Computed values

4H-SiC, defect pair of a vanadium substitutional on Si and a Cl substitutional on C, 4H polytype, charge +3, spin 1/2, on the quasi-cubic site of C and the quasi-cubic site of Si, about Cs symmetry, nucleus: Si with 4 C at 1.85 to 1.94 Å and 1 V at 2.62 Å, 2.62 Å from the atom with the most spin, mean of 2 alike by r2SCAN on HSE06 geometries (remark: the isotropic part lacks core polarization) → ²⁹Si a_iso -25.3 MHz, ²⁹Si anisotropic hyperfine parameter b (with A∥ = a + 2b) -1.14 MHz
amorphous Ga2O3 (a-Ga2O3), O atom (bonded to 3 Ga; 3.86 Å from the defect) at interstitial H (charge -1; as a hydroxyl; nearest metals Ga at 2.4 Å, Ga at 2.5 Å, Ga at 2.8 Å, Ga at 3.0 Å and Ga at 3.0 Å) by HSE06 on r2SCAN geometries (remark: such values missed their lab check; a learned potential made the glass; metals trap two of the electrons; includes a lasting rearrangement of the glass) → NQCC C_Q for ¹⁷O 6.18 MHz
(111) CaF2, reaction Ca* + 2 F* + HI(g) → Ca vacancy + CaFI(g) + HF(g) at a top Ca atom (originally bonded to 7 F), 1.52 nm² cell by r2SCAN+rVV10 (remark: this method missed its lab check on which materials etch) → overall ΔE per removed atom 6.17 eV
bare m-WO3(001) surface, etch step *OH + *OH → *O + H2O(g) (H2O forming from OH and a neighbouring OH; once the site has reacted with 2 HBr), 1.08 nm² cell by RPBE//r2SCAN+rVV10 (remark: not checked against measurements; the initial surface may have a lower form) → ΔE‡ 0.95 eV, reverse barrier from the adsorbed products 1.22 eV